Computed values

crystal  space group  case  theory  remark  result
vacuum-separated HfO₂ (100) slab containing 6 cation planes and constructed from the antipolar orthorhombic structure (space group Pbca)  -  orientation given for a 10.0 × 5.2 × 5.0 Å bulk cell, top and bottom each with 1 × (O exchanged for 2 Cl) per 26 Å²  HSE06 on r2SCAN+rVV10 geometries  not checked against measurements; the bare film is only metastable  E(products) − E(reactants) per O replaced by 2 Cl when the clean slab reacts with HCl and liberates H₂O -1.269 eV; change in ionization potential relative to the bare film (from the bulk VBM, averaged over both surfaces) 1.09 eV
F on O's site in amorphous InGaZnO4 of low density (5.24 g/cm³)  -  at an O site originally bonded to Ga at 1.86 Å, Ga at 1.90 Å, Zn at 2.03 Å, Zn at 2.27 Å  DD-PBE0  a learned potential made the glass; not checked against measurements; one site in one model; includes a lasting rearrangement of the glass  Fermi level, counted upwards from the conduction band minimum, at which the ion takes two electrons and parts into a neutral O vacancy and a distant ion (charge +1) 0.10 eV
zircon-type hafnium silicate  -  Be on the Si site  DD-RSH-CAM  this charge state isn't settled  d_NN(Be–O) at q = -1 1.60 Å; off-center displacement of Be (charge state -1) 0.17 Å; d_NN(Be–O) at q = -2 1.64 Å; off-center displacement of Be (charge state -2) 0.01 Å
short-circuited capacitor of tetragonal P4mm PbZr₀.₅Ti₀.₅O₃(001) with O-terminated IrO₂(101) electrodes  -  11 cation planes thick, ending in (Zr,Ti)O2, ordered alloy, rutile IrO2 strained to fit the film, abrupt single-domain model  PBEsol with a finer k-mesh on r2SCAN+rVV10 geometries  the same calculation in HSE06 missed its lab check; the electrode is strained by up to 5.9%; an electrode reconstructed  n-type SBH (polarization away from the interface) 1.61 eV; n-type SBH (polarization into the interface) 0.57 eV; hole barrier height for polarization directed away from the interface 0.78 eV; hole barrier height for polarization directed toward the interface 1.83 eV
alpha-alumina  -  Hf on the Al site adjacent to Hf on the Al site, charge -1, spin 1/2, about Ci symmetry, nucleus: Al with 6 O at 1.74 to 2.05 Å, 3.34 Å from the atom with the most spin, mean of 2 alike  HSE06  the isotropic part lacks core polarization  isotropic ²⁷Al HFCC 20.7 MHz; ²⁷Al dipolar hyperfine coupling b (A_∥ = a_iso + 2b) 1.14 MHz
dissociation of adsorbed SiH₃SiH₂ into adsorbed SiH₃ and SiH₂ on Ni/Si-terminated NiSi(010) (lattice parameters b < a < c)  -  -  harmonic transition-state theory on RPBE//rev-vdW-DF2  a pose with a barely broken bond is lower; further bonds break past the saddle  log₁₀(k_−1/s⁻¹), reverse step, per site with θ = 1 for each reacting adsorbate, T = 300 °C 6.4
amorphous 1:1:4 indium-gallium-zinc oxide  -  O atom (bonded to 4 Zn; 3.97 Å from the defect) at interstitial H (charge +1; as a hydroxyl; nearest metals Zn at 2.4 Å, Zn at 2.4 Å, Zn at 2.5 Å, Zn at 2.7 Å and In at 2.7 Å)  r2SCAN  not checked against measurements; a learned potential made the glass; without the cell's charged background, about 0.2 eV higher per unit of positive charge; with the core hole its sign may differ  initial-state O 1s core-level binding energy shift relative to the O average in the defect-free film 0.60 eV; initial-state O 1s core-level binding energy shift relative to the same atom in the defect-free structure 0.39 eV
HfZrO4  Pc  Mg on Hf's site next to a vacancy of O, polar orthorhombic phase, Hf and Zr in alternate (001) planes, charge +1, spin 1/2, on the O site with 2 Hf and 1 Zr at a mean 2.11 Å, about C1 symmetry, nucleus: O with 2 Hf at 2.15 to 2.22 Å and 2 Zr at 2.20 to 2.22 Å, 2.73 Å from the atom with the most spin  DD-PBE0 on HSE06 geometries  this charge is never the stable one  Fermi contact hyperfine coupling a_iso of ¹⁷O -2.44 MHz; uniaxial hyperfine constant b of the oxygen-17 nucleus (A∥ = a + 2b) -3.89 MHz; nuclear quadrupole coupling constant of ¹⁷O -1.63 MHz; net spin within the atom's Voronoi cell 0.019 electrons